Compound	Case	Theory	γ_surf [J/m^2]
AuCd-type MoPt	(001) surface	r2SCAN	2.38